DD-PBE0 on HSE06 geometries run on zinc-blende gallium arsenide (space group No. 216), defect pair of a substitutional Sn impurity at the Ga site and the As vacancy, charge +1, spin 1/2, about Cs symmetry, nucleus: Sn with 3 As at 2.71 to 2.73 Å, part of the defect, 3.32 Å from the atom with the most spin (remark: this charge is never the stable one; the isotropic part lacks core polarization) finished: ¹¹⁹Sn isotropic hyperfine parameter = -2369 MHz, anisotropic ¹¹⁹Sn hyperfine coupling constant b (A∥ = a + 2b) = -39.3 MHz
HSE06 hybrid DFT run on rutile tin dioxide, substitutional Ni impurity at the Sn site, charge -2, spin 1, about D2h symmetry, nucleus: Sn with 6 O at 1.99 to 2.09 Å, 3.67 Å from the atom with the most spin, mean of 4 alike (remark: the isotropic part lacks core polarization) finished: ¹¹⁹Sn isotropic hyperfine parameter = -22.6 MHz, anisotropic ¹¹⁹Sn hyperfine coupling constant b (A∥ = a + 2b) = -1.39 MHz
DD-PBE0 on HSE06 geometries run on wurtzite gallium nitride (space group No. 186), defect pair of a substitutional Mn impurity at the Ga site and a substitutional Sn impurity at the Ga site, charge 0, spin 5/2, about C1 symmetry, nucleus: Sn with 4 N at 2.00 to 2.05 Å, part of the defect, 3.24 Å from the atom with the most spin (remark: the isotropic part lacks core polarization) finished: ¹¹⁹Sn isotropic hyperfine parameter = -28.4 MHz, anisotropic ¹¹⁹Sn hyperfine coupling constant b (A∥ = a + 2b) = -1.10 MHz